DFT results

| Compound | Case | Theory | Remark | Result |
|---|---|---|---|---|
| amorphous SiO2 on amorphous InGaZnO4 | added S atom (bonded to 1 Si at 2.13 Å, 1 Ga at 2.31 Å and 1 In at 2.60 Å; 0.7 Å into the amorphous InGaZnO4 from the interface) at an O vacancy with added S (charge 0; 0.7 Å into the amorphous InGaZnO4 from the interface) in a stack | HSE06 ΔSCF | atoms' shifts narrowly missed their lab check; one small model of the interface | core-level S 2p3/2 binding energy (from the valence band maximum of amorphous InGaZnO4, calibrated to one measured line) 158.87 eV |
| Si<sub>0.5</sub>Ge<sub>0.5</sub>(100)-(2×1) slab whose dimer atoms each carry one H | S atom (in F3S; bonded to 3 F, and to Ge of the surface) of reacted SF4 (split into F3S (on Ge) and F (on Si)), adsorption density 0.82 nm⁻² | r2SCAN ΔSCF on r2SCAN+rVV10 geometries | its lab check passed, but had no case like this; one random arrangement of the alloy; other products may be lower; less sure, as electrons probably drifted into a level that the hole pulls down | core-level S 2p3/2 binding energy (from the vacuum level of the adsorbate-free surface, calibrated to one measured line) 171.05 eV |
| zinc-blende ZnS(110) at one H<sub>2</sub>S per top Zn, of which 1/3 have split into SH and H | surface S atom (bonded to 2 H; accepting an H bond from S, donating an H bond to S; 2.2 Å above the adsorbate-free surface's top heavy atom) beside reacted HBr (split into Br (on Zn) and H (on S)), adsorption density 0.82 nm⁻² | PBEsol ΔSCF on r2SCAN+rVV10 geometries | its lab check passed, but had no case like this; the surface is metastable, as it has a lower form; other products may be lower | core-level S 2p3/2 binding energy (from the vacuum level of the adsorbate-free surface, calibrated to one measured line) 168.19 eV; core-level S 2p3/2 binding-energy shift (relative to the substrate's own line) 1.71 eV |
| bare Co(0001) surface | S atom (bonded to H and C, and to 2 Co of the surface) of intact adsorbed BuSH, adsorption density 1.19 nm⁻² | PBEsol ΔSCF on r2SCAN+rVV10 geometries | its lab check passed, but had no case like this; at best metastable, as a reacted form is lower | core-level S 2p3/2 binding energy (from the Fermi level, calibrated to one measured line) 163.77 eV |
| Al<sub>2</sub>O<sub>3</sub>(1-102) (α phase, clean surface) | S atom (bonded to H and C, and to Al of the surface; donating an H bond to O) of intact adsorbed EtSH, adsorption density 0.82 nm⁻² | r2SCAN ΔSCF on r2SCAN+rVV10 geometries | its lab check passed, but had no case like this; at best metastable, as a reacted form is lower | core-level S 2p3/2 binding energy (from the vacuum level of the adsorbate-free surface, calibrated to one measured line) 168.81 eV |
| α-cristobalite SiO2(101) with 2.4 OSiMe3 and 2.4 OH per nm² | S atom (in O2S; bonded to 2 O, and to C of the surface) of reacted SO2 (turned into CH3O2S (with CH3 from the slab, on Si)), coverage 0.61 per nm² | r2SCAN ΔSCF on r2SCAN+rVV10 geometries | its lab check passed, but had no case like this; one of several forms of this termination; other products may be lower | core-level S 2p3/2 binding energy (from the vacuum level of the adsorbate-free surface, calibrated to one measured line) 171.44 eV |
| clean (100)-oriented TiN surface | S atom (bonded to C, and to Ti of the surface) of intact adsorbed COS, adsorption density 0.86 nm⁻² | PBEsol ΔSCF on r2SCAN+rVV10 geometries | its lab check passed, but had no case like this | core-level S 2p3/2 binding energy (from the Fermi level, calibrated to one measured line) 161.90 eV |
| all-amorphous Al<sub>2</sub>O<sub>3</sub>-on-In<sub>3</sub>GaZn<sub>2</sub>O<sub>8</sub> stack | added S atom (bonded to 4 Al at 2.33 to 2.45 Å; 0.4 Å into the amorphous Al2O3 from the interface) at an O vacancy with added S (charge 0; 0.4 Å into the amorphous Al2O3 from the interface) in a stack | PBEsol ΔSCF on HSE06 geometries | atoms' shifts narrowly missed their lab check; one small model of the interface; includes a wider rearrangement of the stack | core-level S 2p3/2 binding energy (on a scale that puts the mean O 1s line of the amorphous Al2O3 at 531 eV, calibrated to one measured line of each element) 160.74 eV |